Relaxed structures from a DFT study of Se on Si's site at the 90° Shockley partial in Si (Fd-3m)

They can include metastable forms and reference structures, such as a clean host or a free molecule. Learned potentials proposed many of the starting structures, and made any amorphous part.

The defect in the dipole's cell (SeSi575), relaxed in r2SCAN:
576
Lattice="18.8433 -18.9121 -0.0004 21.0148 18.9121 -0.0003 0 0 15.3992" pbc="T T T"
Si 16.448 -13.006 0.034
Si 23.088 -12.985 0.043
Si 18.666 -12.211 0.034
Si 25.258 -12.147 0.041
Si 11.927 -9.87 0.023
Si 25.229 -9.812 -0.002
Si 7.479 -6.658 0.042
Si 9.71 -5.794 0.04
Si 31.813 -2.881 0.001
Si 30.688 5.808 0.001
Si 32.932 6.636 0.026
Si 26.253 9.057 0
Si 28.492 9.856 0.022
Si 15.172 12.18 0.019
Si 21.768 12.203 0.023
Si 17.359 12.979 0.017
Si 23.981 12.995 0.037
Si 17.302 15.333 0.012
Si 21.016 -16.15 0.085
Si 16.549 -15.368 0.073
Si 9.703 -3.377 0.062
Si 5.084 -2.748 0.095
Si 38.066 -0.418 0.133
Si 35.853 0.385 0.079
Si 35.345 2.722 0.084
Si 8.649 2.903 0.127
Si 4.348 3.574 0.094
Si 23.891 15.354 0.072
Si 19.476 16.137 0.061
Si 4.758 -0.391 0.245
Si 2.506 0.406 0.165
Si 9.097 0.624 0.525
Si 11.363 0.631 1.425
Si 15.737 -0.398 1.701
Si 19.888 -3.551 1.846
Si 13.15 -3.479 1.824
Si 15.448 -2.746 1.827
Si 22.121 -2.739 1.848
Si 22.356 -0.385 1.807
Si 28.843 -0.407 1.784
Si 17.995 0.393 1.774
Si 24.595 0.413 1.788
Si 18.276 2.742 1.828
Si 11.775 2.915 1.786
Si 20.51 3.548 1.847
Si 13.989 3.599 1.809
Si 14.051 5.939 1.848
Si 15.269 -12.272 1.949
Si 15.269 -9.884 1.92
Si 21.951 -9.837 1.922
Si 28.525 -9.782 1.876
Si 17.505 -9.083 1.915
Si 10.811 -9.038 1.947
Si 24.147 -9.021 1.918
Si 30.745 -6.771 1.878
Si 17.546 -6.713 1.879
Si 24.172 -6.673 1.888
Si 13.085 -5.862 1.876
Si 19.78 -5.913 1.878
Si 26.379 -5.885 1.873
Si 32.92 -5.934 1.94
Si 26.464 -3.536 1.856
Si 28.68 -2.785 1.864
Si 24.937 2.755 1.86
Si 27.233 3.497 1.867
Si 20.625 5.907 1.876
Si 27.316 5.871 1.9
Si 29.58 6.625 1.941
Si 16.257 6.704 1.869
Si 22.858 6.698 1.889
Si 9.69 6.812 1.866
Si 16.282 9.049 1.902
Si 29.604 9.028 1.947
Si 22.9 9.06 1.917
Si 11.912 9.823 1.876
Si 18.481 9.846 1.912
Si 25.131 9.846 1.93
Si 18.456 12.2 1.942
Si 17.707 -16.146 1.996
Si 19.903 -15.347 2.002
Si 19.79 -12.993 1.962
Si 21.988 -12.192 1.961
Si 10.829 -6.631 1.952
Si 6.326 -5.888 1.972
Si 32.846 -3.578 1.976
Si 6.259 -3.516 2.008
Si 35.056 -2.891 1.975
Si 8.477 -2.65 2.022
Se 34.66 -0.5 2.007
Si 31.104 0.298 2.045
Si 31.692 2.609 1.961
Si 5.446 2.772 2.029
Si 34.037 3.366 1.972
Si 7.572 3.67 2.039
Si 34.044 5.791 1.954
Si 7.512 6.002 1.97
Si 25.115 12.216 1.958
Si 20.657 12.986 1.955
Si 20.569 15.338 1.989
Si 22.759 16.146 2.005
Si 1.453 -0.405 2.087
Si 39.069 0.412 2.068
Si 5.823 0.425 2.194
Si 8.1 -0.311 2.383
Si 12.375 -0.305 3.421
Si 14.666 0.405 3.602
Si 12.03 -2.649 3.74
Si 19.058 -0.403 3.715
Si 25.567 -0.394 3.742
Si 21.303 0.409 3.74
Si 27.776 0.365 3.689
Si 14.992 2.75 3.727
Si 10.774 3.765 3.737
Si 18.627 -9.857 3.844
Si 25.225 -9.818 3.845
Si 14.16 -9.067 3.84
Si 20.843 -9.058 3.841
Si 27.421 -9.041 3.803
Si 14.195 -6.682 3.804
Si 20.873 -6.7 3.808
Si 27.42 -6.722 3.794
Si 29.638 -6.045 3.79
Si 16.447 -5.913 3.799
Si 23.085 -5.893 3.808
Si 29.641 -3.741 3.775
Si 16.547 -3.547 3.759
Si 23.179 -3.54 3.779
Si 18.806 -2.757 3.768
Si 25.395 -2.748 3.774
Si 28.296 2.685 3.823
Si 21.588 2.759 3.775
Si 17.214 3.537 3.756
Si 23.846 3.553 3.789
Si 17.321 5.894 3.79
Si 23.959 5.914 3.815
Si 10.78 6.071 3.779
Si 12.999 6.746 3.779
Si 19.536 6.695 3.804
Si 26.212 6.684 3.83
Si 13.002 9.067 3.801
Si 19.575 9.053 3.834
Si 15.197 9.847 3.825
Si 21.791 9.843 3.847
Si 21.018 -16.152 3.934
Si 16.531 -15.377 3.9
Si 16.437 -13.014 3.876
Si 23.086 -12.988 3.891
Si 18.657 -12.219 3.877
Si 25.257 -12.151 3.888
Si 11.923 -9.875 3.866
Si 7.48 -6.659 3.892
Si 9.711 -5.795 3.889
Si 9.704 -3.377 3.912
Si 31.764 -2.859 3.942
Si 5.085 -2.749 3.945
Si 35.318 2.718 3.885
Si 30.637 3.397 3.916
Si 4.348 3.572 3.942
Si 30.678 5.803 3.893
Si 32.925 6.629 3.877
Si 26.252 9.061 3.855
Si 28.493 9.855 3.875
Si 15.164 12.187 3.858
Si 21.768 12.201 3.878
Si 17.349 12.986 3.869
Si 23.982 12.993 3.889
Si 17.286 15.342 3.942
Si 23.893 15.352 3.925
Si 19.461 16.141 3.919
Si 37.98 -0.421 3.969
Si 2.515 0.406 4.016
Si 35.719 0.369 4.022
Si 8.649 2.902 3.977
Si 4.765 -0.392 4.094
Si 31.175 -0.61 4.279
Si 9.099 0.624 4.375
Si 11.363 0.632 5.274
Si 28.989 -0.63 5.391
Si 15.736 -0.399 5.556
Si 17.994 0.392 5.634
Si 11.774 2.915 5.637
Si 28.519 -9.787 5.726
Si 30.732 -6.778 5.724
Si 17.555 -6.7 5.73
Si 24.155 -6.697 5.735
Si 13.086 -5.863 5.725
Si 19.787 -5.906 5.731
Si 26.359 -5.93 5.719
Si 26.41 -3.597 5.699
Si 13.15 -3.48 5.674
Si 19.892 -3.546 5.701
Si 28.62 -2.917 5.683
Si 15.448 -2.746 5.678
Si 22.124 -2.738 5.706
Si 22.349 -0.384 5.682
Si 24.582 0.419 5.685
Si 18.275 2.741 5.681
Si 24.929 2.761 5.723
Si 20.509 3.548 5.704
Si 27.221 3.514 5.749
Si 13.987 3.6 5.66
Si 14.05 5.94 5.7
Si 20.625 5.906 5.729
Si 16.255 6.707 5.715
Si 22.858 6.698 5.745
Si 9.687 6.808 5.716
Si 16.28 9.052 5.745
Si 11.903 9.818 5.724
Si 17.689 -16.148 5.836
Si 19.89 -15.352 5.844
Si 13.085 -13.038 5.801
Si 19.783 -12.998 5.807
Si 15.31 -12.223 5.798
Si 21.981 -12.2 5.808
Si 15.29 -9.851 5.769
Si 21.942 -9.847 5.77
Si 17.521 -9.064 5.765
Si 10.813 -9.04 5.796
Si 24.137 -9.039 5.767
Si 10.831 -6.632 5.801
Si 32.914 -5.977 5.793
Si 6.327 -5.889 5.822
Si 32.852 -3.646 5.843
Si 34.988 -2.776 5.849
Si 31.927 2.669 5.833
Si 34.164 3.496 5.825
Si 27.313 5.884 5.764
Si 7.509 6 5.82
Si 29.576 6.638 5.812
Si 29.603 9.037 5.805
Si 22.9 9.06 5.771
Si 18.479 9.849 5.759
Si 25.131 9.846 5.785
Si 18.452 12.203 5.793
Si 25.116 12.215 5.811
Si 20.652 12.994 5.803
Si 20.565 15.348 5.845
Si 6.26 -3.516 5.857
Si 8.478 -2.651 5.872
Si 1.432 -0.403 5.916
Si 34.581 -0.436 5.939
Si 39.036 0.408 5.895
Si 5.446 2.772 5.877
Si 7.572 3.669 5.888
Si 22.756 16.15 5.851
Si 5.828 0.426 6.042
Si 32.287 0.325 6.094
Si 8.102 -0.311 6.233
Si 12.371 -0.305 7.272
Si 28.058 0.301 7.416
Si 25.751 -0.392 7.534
Si 14.661 0.405 7.453
Si 27.424 -6.72 7.648
Si 29.644 -6.042 7.645
Si 29.648 -3.739 7.624
Si 16.55 -3.544 7.612
Si 23.202 -3.527 7.632
Si 18.809 -2.754 7.623
Si 25.424 -2.736 7.622
Si 12.029 -2.65 7.59
Si 19.062 -0.401 7.576
Si 21.309 0.408 7.612
Si 28.385 2.656 7.63
Si 14.989 2.751 7.578
Si 21.59 2.759 7.632
Si 17.21 3.539 7.604
Si 10.772 3.765 7.588
Si 17.318 5.896 7.637
Si 10.777 6.071 7.63
Si 12.995 6.749 7.63
Si 16.458 -12.992 7.728
Si 23.085 -12.988 7.739
Si 18.673 -12.203 7.728
Si 25.256 -12.151 7.738
Si 11.931 -9.862 7.718
Si 18.639 -9.843 7.695
Si 25.226 -9.818 7.696
Si 14.169 -9.057 7.691
Si 20.854 -9.048 7.692
Si 27.422 -9.039 7.656
Si 7.48 -6.656 7.745
Si 14.199 -6.675 7.656
Si 20.885 -6.689 7.66
Si 16.452 -5.907 7.651
Si 23.099 -5.884 7.658
Si 9.712 -5.795 7.739
Si 30.721 3.382 7.746
Si 23.848 3.552 7.653
Si 30.712 5.795 7.733
Si 23.96 5.913 7.672
Si 32.948 6.649 7.728
Si 19.533 6.697 7.653
Si 26.213 6.683 7.693
Si 12.999 9.07 7.652
Si 19.573 9.055 7.681
Si 26.253 9.061 7.711
Si 15.2 9.835 7.675
Si 21.788 9.847 7.695
Si 28.493 9.86 7.73
Si 15.173 12.167 7.708
Si 21.765 12.206 7.724
Si 17.349 12.995 7.718
Si 23.979 12.998 7.736
Si 21.011 -16.151 7.777
Si 16.558 -15.352 7.757
Si 9.704 -3.378 7.761
Si 31.785 -2.882 7.784
Si 5.085 -2.747 7.792
Si 37.977 -0.4 7.812
Si 2.506 0.407 7.848
Si 35.729 0.401 7.815
Si 35.363 2.754 7.756
Si 8.647 2.903 7.827
Si 4.344 3.572 7.788
Si 17.266 15.346 7.758
Si 23.892 15.357 7.771
Si 19.441 16.154 7.762
Si 4.758 -0.39 7.934
Si 31.351 -0.599 8.139
Si 9.096 0.624 8.226
Si 11.36 0.631 9.126
Si 29.14 -0.586 9.284
Si 15.731 -0.398 9.406
Si 13.149 -3.479 9.525
Si 28.677 -2.872 9.538
Si 15.447 -2.745 9.529
Si 22.437 -0.385 9.512
Si 17.986 0.396 9.484
Si 24.717 0.397 9.502
Si 18.27 2.746 9.53
Si 11.772 2.914 9.487
Si 13.985 3.602 9.51
Si 15.324 -12.21 9.649
Si 15.299 -9.84 9.62
Si 21.953 -9.837 9.622
Si 28.52 -9.786 9.579
Si 17.53 -9.055 9.615
Si 10.817 -9.036 9.648
Si 24.148 -9.025 9.618
Si 30.737 -6.769 9.582
Si 17.563 -6.692 9.581
Si 24.174 -6.68 9.587
Si 32.927 -5.986 9.637
Si 13.087 -5.86 9.576
Si 19.796 -5.898 9.581
Si 26.38 -5.901 9.572
Si 26.454 -3.559 9.553
Si 19.905 -3.539 9.551
Si 22.143 -2.733 9.556
Si 24.975 2.746 9.559
Si 27.28 3.464 9.577
Si 20.503 3.552 9.552
Si 14.047 5.942 9.55
Si 20.621 5.91 9.577
Si 27.338 5.85 9.602
Si 16.256 6.702 9.565
Si 22.853 6.703 9.593
Si 9.685 6.809 9.567
Si 16.283 9.043 9.595
Si 22.897 9.064 9.618
Si 11.903 9.825 9.578
Si 18.48 9.848 9.608
Si 25.127 9.853 9.632
Si 18.454 12.2 9.635
Si 20.651 12.996 9.649
Si 17.708 -16.141 9.687
Si 19.902 -15.344 9.696
Si 13.101 -13.02 9.657
Si 19.793 -12.989 9.659
Si 21.99 -12.191 9.659
Si 10.832 -6.63 9.653
Si 6.324 -5.882 9.671
Si 32.88 -3.66 9.683
Si 6.258 -3.511 9.706
Si 35.01 -2.764 9.68
Si 8.477 -2.65 9.721
Si 39.069 0.415 9.723
Si 31.973 2.659 9.685
Si 5.439 2.772 9.727
Si 34.19 3.522 9.677
Si 7.567 3.668 9.739
Si 7.507 6.001 9.671
Si 29.595 6.627 9.651
Si 29.61 9.031 9.65
Si 25.113 12.221 9.658
Si 20.561 15.351 9.68
Si 22.754 16.151 9.697
Si 1.449 -0.399 9.761
Si 34.701 -0.406 9.774
Si 32.449 0.329 9.937
Si 5.817 0.425 9.889
Si 8.095 -0.311 10.081
Si 12.368 -0.305 11.123
Si 14.657 0.406 11.302
Si 12.027 -2.65 11.441
Si 19.079 -0.4 11.407
Si 25.827 -0.378 11.417
Si 28.191 0.267 11.399
Si 21.336 0.406 11.427
Si 14.988 2.751 11.427
Si 10.771 3.765 11.437
Si 18.645 -9.838 11.545
Si 25.231 -9.81 11.548
Si 14.172 -9.053 11.542
Si 20.86 -9.042 11.542
Si 27.427 -9.026 11.507
Si 14.201 -6.672 11.506
Si 20.894 -6.683 11.51
Si 27.436 -6.703 11.501
Si 29.652 -6.009 11.501
Si 16.454 -5.905 11.5
Si 23.109 -5.874 11.509
Si 29.679 -3.698 11.494
Si 16.553 -3.542 11.46
Si 23.223 -3.518 11.482
Si 18.813 -2.752 11.468
Si 25.448 -2.716 11.477
Si 28.408 2.639 11.497
Si 21.598 2.758 11.468
Si 17.208 3.542 11.457
Si 23.858 3.546 11.477
Si 17.317 5.899 11.491
Si 23.964 5.909 11.508
Si 10.777 6.071 11.48
Si 19.532 6.698 11.504
Si 26.217 6.678 11.518
Si 12.994 6.751 11.481
Si 12.998 9.074 11.504
Si 19.572 9.055 11.531
Si 26.254 9.058 11.548
Si 15.203 9.826 11.523
Si 21.787 9.848 11.545
Si 21.012 -16.148 11.633
Si 16.572 -15.344 11.608
Si 16.467 -12.985 11.579
Si 23.087 -12.984 11.592
Si 18.68 -12.197 11.579
Si 25.258 -12.145 11.59
Si 11.935 -9.859 11.572
Si 7.478 -6.654 11.589
Si 9.71 -5.794 11.589
Si 9.702 -3.377 11.612
Si 31.831 -2.867 11.61
Si 5.084 -2.746 11.642
Si 35.382 2.76 11.606
Si 30.737 3.38 11.583
Si 4.345 3.574 11.643
Si 30.722 5.793 11.577
Si 32.956 6.654 11.582
Si 28.492 9.863 11.569
Si 15.181 12.154 11.552
Si 21.765 12.206 11.571
Si 17.356 12.988 11.562
Si 23.978 12.999 11.586
Si 17.277 15.338 11.587
Si 23.891 15.358 11.618
Si 19.451 16.152 11.606
Si 38.036 -0.396 11.65
Si 2.505 0.408 11.703
Si 35.82 0.417 11.654
Si 8.645 2.903 11.676
Si 4.757 -0.39 11.789
Si 31.461 -0.567 11.885
Si 9.092 0.624 12.075
Si 11.357 0.631 12.976
Si 15.737 -0.398 13.249
Si 17.996 0.394 13.32
Si 24.673 0.405 13.324
Si 11.771 2.914 13.336
Si 28.521 -9.782 13.428
Si 30.733 -6.757 13.437
Si 17.563 -6.692 13.43
Si 24.18 -6.673 13.438
Si 13.086 -5.862 13.427
Si 19.795 -5.898 13.429
Si 26.386 -5.886 13.424
Si 13.15 -3.479 13.374
Si 19.905 -3.539 13.397
Si 26.472 -3.542 13.408
Si 28.696 -2.84 13.418
Si 15.447 -2.745 13.376
Si 22.142 -2.732 13.399
Si 29.295 -0.569 13.369
Si 22.411 -0.382 13.351
Si 18.276 2.743 13.376
Si 24.955 2.752 13.398
Si 20.512 3.548 13.394
Si 27.246 3.491 13.395
Si 13.985 3.6 13.359
Si 14.049 5.94 13.399
Si 20.625 5.907 13.424
Si 27.324 5.867 13.438
Si 16.255 6.707 13.42
Si 22.859 6.698 13.436
Si 9.687 6.812 13.417
Si 11.901 9.834 13.429
Si 17.701 -16.142 13.546
Si 13.108 -13.021 13.512
Si 19.79 -12.99 13.512
Si 15.327 -12.21 13.5
Si 21.988 -12.19 13.512
Si 15.3 -9.84 13.472
Si 21.954 -9.835 13.473
Si 17.53 -9.055 13.466
Si 10.814 -9.038 13.498
Si 24.15 -9.02 13.469
Si 10.831 -6.631 13.503
Si 32.934 -6.002 13.479
Si 6.325 -5.887 13.521
Si 32.891 -3.686 13.507
Si 35.019 -2.787 13.509
Si 31.983 2.68 13.521
Si 34.199 3.519 13.528
Si 7.509 6.002 13.521
Si 29.58 6.642 13.477
Si 29.604 9.04 13.49
Si 16.281 9.052 13.453
Si 22.9 9.06 13.465
Si 18.481 9.847 13.46
Si 25.131 9.846 13.477
Si 18.457 12.199 13.483
Si 25.114 12.216 13.506
Si 20.655 12.993 13.5
Si 20.571 15.347 13.521
Si 22.76 16.151 13.549
Si 19.898 -15.346 13.554
Si 6.256 -3.514 13.557
Si 8.476 -2.65 13.572
Si 1.453 -0.399 13.624
Si 34.789 -0.429 13.577
Si 32.609 0.385 13.64
Si 39.072 0.416 13.585
Si 5.443 2.773 13.578
Si 7.57 3.67 13.589
Si 5.817 0.425 13.743
Si 8.094 -0.311 13.933
Si 12.373 -0.305 14.97
Si 14.664 0.405 15.149
Si 27.968 0.334 15.156
Si 16.449 -5.91 15.349
Si 16.549 -3.546 15.308
Si 23.206 -3.525 15.331
Si 18.808 -2.755 15.314
Si 25.426 -2.723 15.324
Si 12.028 -2.649 15.29
Si 31.319 -0.615 15.256
Si 19.065 -0.402 15.254
Si 25.695 -0.375 15.268
Si 21.314 0.407 15.269
Si 14.992 2.75 15.275
Si 28.328 2.677 15.324
Si 21.594 2.758 15.318
Si 17.213 3.539 15.304
Si 23.853 3.548 15.327
Si 10.773 3.766 15.287
Si 17.32 5.896 15.339
Si 10.779 6.072 15.328
Si 12.998 6.75 15.328
Si 13.002 9.071 15.348
Si 18.635 -9.85 15.396
Si 14.163 -9.063 15.392
Si 20.851 -9.05 15.393
Si 27.424 -9.03 15.356
Si 14.196 -6.679 15.357
Si 20.884 -6.691 15.359
Si 27.427 -6.708 15.351
Si 29.641 -6.017 15.365
Si 23.098 -5.88 15.358
Si 29.662 -3.707 15.359
Si 30.654 3.407 15.382
Si 23.962 5.91 15.359
Si 19.536 6.696 15.352
Si 26.215 6.678 15.37
Si 19.574 9.054 15.382
Si 15.201 9.843 15.384
Si 21.79 9.845 15.394
